We ran r²SCAN on Re on Zn's site in MgZn3Se4 in P-43m (an ordered alloy) (remark: this charge state isn't settled) and found that its distance from the Re atom to its nearest neighbour, Se (charge +1) is 2.44 Å and its displacement of the Re atom from the lattice site (charge +1) is 0.01 Å.